Calculated properties

Crystal & Case & Theory & Remark & Result \\
\hline
one cesium atom on an unsupported, defect-free monolayer of 1H-WSe2 & at its landing site & r2SCAN+rVV10 & - & electrons lost by Cs according to Bader charge analysis 0.89 e; nearest-neighbor Cs–Se distance 3.51 Å \\
interstitially incorporated Cs in amorphous Al2O3 & q = +1, mean over supercells & r²SCAN & a learned potential made the glass & atoms-in-molecules charge of Cs at the migration TS 0.78 e; net spin moment at the transition state of migration 0 μ_B; distance between Cs and the closest neighboring atom in the activated state of migration 2.53 Å; strain energy of the glass at the transition state of migration 5.32 eV \\